First-principles data

5-atom Zn nanocluster on ML h-BN, minimum-energy surface-parallel geometry by r²SCAN+rVV10 => d_min(Zn-Zn) in the cluster 2.67 Å, min. distance to a surface boron atom 3.42 Å, total Bader charge of the cluster 0.07 e, net Hirshfeld spin moment of the cluster 0.0 Bohr magnetons, E_adh, frozen free-cluster reference (positive = bound) 0.78 eV
(101)-oriented α-cristobalite SiO2 with a single-silanol surface concentration of 4.9 × 10¹⁴ cm⁻², C atom (in C3H9O4Si; bonded to 3 H and C) of the adsorbed product of the step O-SiHMe(OEt)* + O3 → O-SiH(OEt)(OOOMe)* (earlier: SiHMe(OEt)2 binds at O-H and loses OEt as EtOH), surface concentration Γ = 0.61 nm⁻² by PBEsol ΔSCF on r²SCAN+rVV10 geometries (remark: its lab check passed, but had no case like this; the product may have lower forms) => BE(C 1s) relative to E_vac of the surface prior to adsorption (single-line experimental calibration) 290.44 eV
antipolar orthorhombic (Pbca) Hf0.5Zr0.5O2 with Sc on 3.12% of the cation sites and F on 1.56% of the anion sites, stress-free, one quasi-random Zr16Hf15ScO63F cell by GGA-PBEsol (remark: not checked against measurements) => calculated Eg (counting any defect levels) 3.96 eV
reaction Al(N(CH3)2)2Cl* → Al(N(CH3)2)Cl* + N(CH3)2* on Al/Cu-terminated θ-CuAl2(101) by harmonic transition-state theory on rev-vdW-DF2 (remark: this method missed its lab check on barriers) => decadic logarithm of the forward rate coefficient in s⁻¹ at 200 °C 7.4, decadic logarithm of the forward rate coefficient in s⁻¹ at 300 °C 8.5, decadic logarithm of the forward rate coefficient in s⁻¹ at 400 °C 9.4, 300 °C reverse rate constant per site at unit coverages, log10(k/s⁻¹) 8.7, log10 γ at 300 °C, γ = reaction probability per gas-surface collision 0.0
W(110)/m-HfO2(010)/W(110) MIM stack, O atom (bonded to 4 Hf at 2.12 to 2.29 Å; 4.0 Å from the defect's centre; 4.1 Å into the monoclinic HfO2(010) from the electrode's outer plane) at N on O's site (1.5 Å outside the electrode's outer plane) in a stack by LAK ΔSCF on r²SCAN geometries (remark: atoms' shifts narrowly missed their lab check; one small model of the interface; atoms move off their sites) => O 1s core-level shift relative to the same atom in the defect-free structure -0.08 eV
monoclinic zirconium dioxide (P21/c), pair made of a niobium atom occupying a zirconium lattice site and a scandium atom occupying a zirconium lattice site, charge 0, atom: O with 1 Nb at 1.88 Å, 1 Sc at 2.17 Å and 1 Zr at 2.22 Å, 1.9 Å from the defect by HSE06 ΔSCF on r²SCAN geometries (remark: such values missed their lab check) => O 1s BE shift referenced to the same crystallographic site in the pristine host 0.42 eV, O 1s core-level binding energy shift relative to the average over O sites in the perfect crystal 0.17 eV
aqueous oxidation of the Si-As bond of SiH2(OH)-AsH2 (a cluster model of arsenic-doped silicon) by H2O2 with HCl, +3 explicit H2O, [preassociated etchant] = 1 M, stepwise oxidation by ωB97M-V/SMD//B3LYP-D4 (remark: this method missed its lab check) => Gibbs free energy of the reactant complex relative to the separated reactants at 25 °C 19.3 kJ/mol, G_rel of the 1st intermediate (adduct, T = 25 °C, referenced to separated reactants) 39.8 kJ/mol, relative Gibbs energy of TS2 (hydrogen transfer, 25 °C, separated reactants as zero) 43.1 kJ/mol, Gibbs energy ΔG of the 2nd intermediate (addition complex) relative to the infinitely separated reactants at 25 °C 43.0 kJ/mol, relative Gibbs free energy G_rel of TS3 versus separated reactants, As-O formation, Si-As and O-O bond breaking and H transfer, 25 °C 89.1 kJ/mol, relative free energy of the product complex (PC) at 25 °C, with the sum of the isolated reactants set to zero -380.0 kJ/mol
β-silicon nitride, pair made of a carbon atom occupying a silicon lattice site and the nitrogen vacancy, at the N site with 3 Si neighbors (average distance 1.73 Å), spin moment 0 μB in the +1 charge state and 1 μB in the 0 charge state by HSE (remark: such values missed their lab check) => lattice relaxation energy in charge state +1, starting from the relaxed structure of charge state 0 1.17 eV, electron–phonon coupling strength (Huang–Rhys factor) in charge state +1, from the geometry of charge state 0 13, 1D effective phonon energy ħΩ, charge +1, +1/0 CCD 84 meV, lattice relaxation energy in charge state 0, starting from the relaxed structure of charge state +1 0.85 eV, electron–phonon coupling strength (Huang–Rhys factor) in charge state 0, from the geometry of charge state +1 10, 1D effective phonon energy ħΩ, charge 0, +1/0 CCD 75 meV
O transport along the coincidence interface of Rh(111) with β-Si3N4(0001), 25:3 lattice match, 30° rotation, strains of 2% and 2% in Si3N4 by GGA-PBEsol (remark: the same calculation in r2SCAN missed its lab check; an idealized interface; metastable, as the host can rebuild around the defect) => Ea along [-101], with any defect formation energy included 1.59 eV, Ea along [1-21], with any defect formation energy included 1.59 eV, activation energy in the easiest direction minus the bulk value 0.10 eV, Ea,gb(min) − Ea,bulk + ΔE_seg -2.41 eV
the gas-phase protolysis Pt(CH3)2(CO)2 + HI → Pt(CH3)I(CO)2 + CH4 by PW6B95-D3(BJ)//ωB97X-D3(BJ) (remark: the same calculation in ωB97M-V missed its lab check on activation energies) => enthalpic barrier at 298 K from infinitely separated reactants along the singlet reaction path 57.3 kJ/mol
CaF2 (calcium fluoride) (Fm-3m), pair made of a lanthanum atom occupying a calcium lattice site and a lanthanum atom occupying a calcium lattice site, global-minimum configuration found for each charge state by DD-r²SCAN (remark: the pair may not be bound; not checked against measurements) => relaxation volume (charge state +2, electron reservoir at the VBM) 24.0 Å^3, V_rel (q = +2, EF = CBM) 46.7 Å^3, lowest (most negative or least positive) strain derivative of the formation energy among defect orientations, (001) biaxial tension, charge state +2, Fermi level at the valence band maximum -207 meV/%, largest (most positive) strain derivative of the formation energy among defect orientations, (001) biaxial tension, charge state +2, Fermi level at the valence band maximum -201 meV/%, strain derivative of the defect formation energy for uniaxial stress along [110] (tensile strain positive), charge state +2, EF at the VBM, minimum over defect orientations -60 meV/%, maximum strain derivative of the defect formation energy over orientations, uniaxial tension along [110], charge state +2, Fermi level at the VBM -56 meV/%
a-InZnO (In:Zn = 2:1), O atom (bonded to 3 In and 1 Zn; 3.34 Å from the defect) at interstitial H (charge -1; as a hydroxyl; nearest metals In at 2.6 Å, In at 2.8 Å, In at 2.8 Å, In at 2.8 Å and In at 3.2 Å) by HSE06 on r²SCAN geometries (remark: such values missed their lab check; a learned potential made the glass; it may ionize in a larger cell; metals trap two of the electrons, and in HSE06 such forms are almost never as stable as charge +1; includes a lasting rearrangement of the glass) => ¹⁷O C_Q -2.19 MHz
fluorinated wurtzite ZnO(10-10) (F coverage 11.9 nm⁻²), Si atom (in C3H9Si; bonded to 3 C, and to F of the surface) of reacted SiMe3Cl (split into C3H9Si (on F) and Cl (on Zn)), surface concentration Γ = 0.75 nm⁻² by r²SCAN+rVV10 (remark: the surface is metastable, as it has a lower form; other products may be lower) => interatomic distance between bonded Si and C atoms 1.85 Å, adsorbate–surface Si–F bond length 1.67 Å, height z (z = 0 at the top heavy atom of the adsorbate-free surface) 1.7 Å
freestanding (101)-oriented tetragonal HfO2 (P42/nmc) thin film with a thickness of 6 cation layers, 3.6 × 3.6 × 5.2 Å cell setting, bare surfaces, 1 Hf replaced by Ca in the topmost cation layer and 1 O removed from the slab per 45 Å² cell by r²SCAN+rVV10 (remark: not checked against measurements; includes the doped film's leaving its phase) => layer-resolved mean bond-vector change on doping, cation layer 1 from the dopant side 0.49 Å, layer-resolved mean bond-vector change on doping, cation layer 2 from the dopant side 0.48 Å, layer-resolved mean bond-vector change on doping, cation layer 3 from the dopant side 0.49 Å, layer-resolved mean bond-vector change on doping, cation layer 4 from the dopant side 0.49 Å, layer-resolved mean bond-vector change on doping, cation layer 5 from the dopant side 0.50 Å, layer-resolved mean bond-vector change on doping, cation layer 6 from the dopant side 0.48 Å
amorphous phase of In-Ga-Zn-O with 2:1:3 cation stoichiometry, O atom (neighbours Zn at 2.02 Å (which has 4 O), Zn at 2.04 Å (4 O), In at 2.12 Å (5 O), Zn at 2.21 Å (5 O); 2.69 Å from the defect) at an O vacancy (charge +2; the missing O was bonded to 2 In and 1 Zn; nearest metals Zn at 2.1 Å, In at 2.2 Å, In at 2.3 Å, In at 3.3 Å and Zn at 3.5 Å), broadening width 1 eV, energies corrected to reproduce the experimental peak in ZnO by LAK with a full core hole on r²SCAN geometries (remark: such values missed their lab check; a learned potential made the glass) => oxygen K-edge XAS onset (0.25 Mb cross-section threshold) 531.13 eV, E_centroid (O K-edge XAS, 528–548 eV) 538.42 eV, position of the 1st of 2 absorption peaks at the O K edge 533.8 eV, energy position of oxygen K-edge XANES peak 2 of 2 539.8 eV
W (tungsten) (Im-3m), Hf_W at the 1/2⟨111⟩ screw dislocation, 1/2⟨111⟩ dislocation, line along ⟨111⟩, one defect every 8.2 Å along the dislocation by RPBE on PBEsol geometries (remark: the same calculation in r2SCAN missed its lab check) => binding energy to the dislocation (positive = attractive) 0.10 eV
gas-phase dissociative electron attachment e⁻ + CoFCl(tmeda) → CoFCl⁻ + tmeda, tmeda: tetramethylethylenediamine by B2GP-PLYP-D3(BJ)//ωB97X-D3(BJ) (remark: not checked against measurements; spin-contaminated) => reaction threshold energy from thermochemistry at 0 K 0.29 eV
third transition state in the aqueous cleavage of the Si-N bond of Si(NH2)F2-NHSiH3 (a cluster model of silicon nitride) by OH⁻ with N(CH3)4⁺, 3 further explicit waters, etchant at 1 mol/L, its parts already together, associative path; at this point: Si-N breaks and H transfer by ωB97M-V/SMD//B3LYP-D4 => Si-N WBO (bond to leaving group) 0.23, net atomic charge of the silicon centre from intrinsic atomic orbitals 1.91 e, IAO atomic charge on the departing N atom -0.97 e
aqueous reaction between the OH⁻ anion and Si(OH)3-F that breaks the Si–F bond, associative attack at 1 molar etchant, with 4 more water molecules included explicitly by PBE0-D3(BJ)/SMD//B3LYP-D4 (remark: this method missed its lab check; the change with temperature is unreliable) => decadic logarithm of the Eyring–Polanyi rate per bond in s⁻¹ at 80 °C with etchant at 1 mol dm⁻³ 5.8
amorphous phase of In-Ga-Zn-O with 3:2:1 cation stoichiometry, O atom (bonded to 2 In and 1 Ga at 1.93 to 2.18 Å), pristine structure from quench run 3 by r²SCAN with semicore states (remark: such values missed their lab check; a learned potential made the glass) => ¹⁷O C_Q -3.53 MHz
Cu2O (copper(I) oxide) (Pn-3m), copper vacancy, overall spin moment 1 μB when the defect charge is 0, 0 μB when it is -1, metastable arrangement when it is 0 by HISS => total mass-weighted distortion ΔQ (0/-1) 1.80 amu^½ Å, maximum displacement of any atom between the q = 0 and q = -1 geometries 0.11 Å
cyclo[C(CH3)(SiH3)CHCHCHCH]* → cyclo[C(CH3)(SiH2)CHCHCHCH]* + H* over Si-terminated HfSi(210) in the b < c < a axis setting by rev-vdW-DF2 => Si-H separation at the saddle point for the dissociating bond 2.11 Å, magnitude of the imaginary vibrational wavenumber at the saddle point, slab kept rigid 630 1/cm, net charge on the adsorbate at the saddle point (Bader partitioning) -1.74 e, zero-point energy contribution to the forward activation barrier -0.12 eV
substitutional F on the O site in amorphous Ga-Zn-O (Ga:Zn = 5:1), on a threefold-coordinated O site with Ga neighbors at 1.82, 1.84 and 1.95 Å in the pristine host by HSE (remark: a learned potential made the glass; not checked against measurements; one site in one model; one of its charges may have a lower form; may include the glass's own relaxation; the ion has left its site, so it's more like an interstitial near a neutral vacancy; includes a lasting rearrangement of the glass) => (1+/1-) CTL below the CBM -0.30 eV
gas-phase reaction Ru(cyclo[CHCHCHCHN])(EtCp) + Si(NH2)4 → Ru(cyclo[CHCHCHCHN])(NH2) + Si(NH2)3(cyclo[C(CH2CH3)CHCHCHCH]), second reactant: a molecular model of an amino group; surface modeled: silicon nitride by ωB97M-V//ωB97X-D3(BJ) (remark: not checked against measurements) => enthalpy of reaction at 298 K 360.0 kJ/mol, reaction Gibbs energy ΔrG at 100 °C and 1 bar 343.8 kJ/mol, reaction Gibbs energy ΔrG at 200 °C and 1 bar 339.8 kJ/mol, reaction Gibbs energy ΔrG at 300 °C and 1 bar 335.9 kJ/mol, reaction Gibbs energy ΔrG at 400 °C and 1 bar 332.0 kJ/mol
oxidative addition reaction Ru(CH2CHCHCH2)(CO)2 + CH3CH2I → Ru(CH2CHCHCH2)(C2H5)I(CO)2 in the gas phase by ωB97M-V//ωB97X-D3(BJ) => κ_Eckart (highest TS, 100 °C) 1.1, κ_Eckart (highest TS, 200 °C) 1.1, κ_Eckart (highest TS, 300 °C) 1.1, κ_Eckart (highest TS, 400 °C) 1
Ir(CH2CHCH2)3* → Ir(CH2CHCH2)2* + CH2CHCH2* on Ir(111) with 1.9 CH2CHCH2/nm² preadsorbed, surface cell area 1.61 nm² by rev-vdW-DF2 (remark: this method missed its lab check on clean surfaces' barriers; any barrier to entering the layer is left out) => apparent activation energy relative to the gas-phase reactant -0.45 eV
Co(CH2CHCH2)(CO)3(ads) on (Co,Si)-terminated CoSi(100) with Cl preadsorbed at 6.4 nm⁻², surface cell area 1.56 nm² by RPBE//rev-vdW-DF2 (remark: the same calculation in rev-vdW-DF2 missed its lab check on clean surfaces; the surface itself rearranges; the layer rearranges into a higher form than its reference, and a lower one may exist; an adsorbed state may be short-lived) => E_ads − E_ads(clean surface), positive if weaker 2.56 eV
α-quartz GeO2 (P3121), Hf on Ge's site next to Si on Ge's site, charge 0, C1 symmetry, local vibrational mode: the 7th highest of 9, in a phonon gap by r²SCAN (remark: its lab check passed, but had no case like this) => harmonic vibrational frequency shift on substituting ³⁰Si for the defect's ²⁸Si -2.5 1/cm
cubic indium(III) phosphide (F-43m), gallium atom occupying a phosphorus lattice site, charge +3, spin 1/2, about Cs symmetry, nucleus: In with 3 P at 2.51 to 2.56 Å and 1 Ga at 2.78 Å, 2.78 Å from the atom with the most spin, mean of 2 alike by r²SCAN on HSE06 geometries (remark: this charge is never the stable one) => net unpaired spin inside the atomic Voronoi polyhedron 0.129 electrons
a-GaZnO (Ga:Zn = 1:2), O atom (neighbours Ga at 1.90 Å (which has 4 O), Ga at 2.00 Å (5 O), Zn at 2.03 Å (4 O), Zn at 2.09 Å (4 O)), melt-quench model no. 4, without defects, 1 eV smearing, energy calibration from the experimental ZnO peak position by r²SCAN with half a core hole (remark: not checked against measurements; a learned potential made the glass) => O K-edge XANES peak height (absolute cross section, peak 1 of 3) 1.01 Mb, oxygen K-edge photoabsorption cross section at peak 2 of 3 1.12 Mb, O K-edge NEXAFS cross section at the 3rd of 3 maxima 0.96 Mb
polar orthorhombic hafnia (Pca21), pair made of a titanium atom occupying a hafnium lattice site and an oxygen self-interstitial, charge +1, spin 1/2, about C1 symmetry, nucleus: O with 1 Ti at 1.99 Å and 2 Hf at 2.09 to 2.12 Å, 3.34 Å from the atom with the most spin by PBEsol on HSE06 geometries (remark: this charge is never the stable one; the electron may be partly the host's own) => ¹⁷O Fermi contact term -3.36 MHz, ¹⁷O anisotropic hfi parameter (A∥ − a)/2 -5.07 MHz, ¹⁷O quadrupole coupling constant -2.08 MHz, net unpaired spin inside the atomic Voronoi polyhedron 0.032 electrons
HF/α-Al2O3(1-102) adsorption system (4.1 molecules nm⁻², initially clean surface), 1.22 nm² surface cell by r²SCAN+rVV10 (remark: from a provisional projection) => back-bond strength as mean ICOHP before modification, O–Al bonds that stay intact at surface O bonding to 1 added H -5.51 eV, final-state average ICOHP of the unbroken back bonds to Al of surface O atoms having 1 added H neighbors -4.03 eV